Simulation summary

| formula | case | method | remark | result |
|---|---|---|---|---|
| amorphous multicomponent oxide with In, Ga and Zn cations in a mole ratio of 1:4:1 | In atom (with a share of the trapped electrons; neighbours O at 2.14, 2.19, 2.25 and 2.58 Å; H at 2.10 Å; nearest metal Ga at 2.63 Å; 1.72 Å from the defect) at an O vacancy holding one H (charge -1; as H on metal; the missing O was bonded to 1 In and 2 Ga; nearest metals In at 1.7 Å, Ga at 1.9 Å, Ga at 1.9 Å, Ga at 3.2 Å and Ga at 3.6 Å) | HSE06 ΔSCF on r2SCAN geometries | not checked against measurements; a learned potential made the glass; metals trap two of the electrons, and in HSE06 such forms are almost never as stable as charge +1; without the cell's charged background, about 0.2 eV higher per unit of positive charge | core-level In 3d binding-energy shift (relative to its element's mean in the defect-free film) -0.33 eV |
| amorphous multicomponent oxide with In, Ga and Zn cations in a mole ratio of 4:1:1 | O atom (bonded to 2 In, 1 Ga and 1 Zn; 2.79 Å from the defect) at an O vacancy with one H 3.7 Å away (charge -1; as H on metal; the missing O was bonded to 4 In; the metals nearest to the vacant site are Ga at 1.7 Å, In at 1.7 Å, In at 1.8 Å, In at 3.2 Å and Zn at 3.6 Å) | DFT-r2SCAN | such values missed their lab check; a learned potential made the glass; it may ionize in a larger cell; metals trap two of the electrons, and in HSE06 such forms are almost never as stable as charge +1 | quadrupole coupling C_Q of ¹⁷O -1.48 MHz; field-gradient asymmetry η 0.79 |